{"compound": "SbAsO₄", "space_group": "P2₁/m", "method": "r2SCAN+rVV10", "average Bader charge of Sb [e]": 2.13, "average Bader charge of As [e]": 2.85, "average Bader charge of O [e]": -1.24}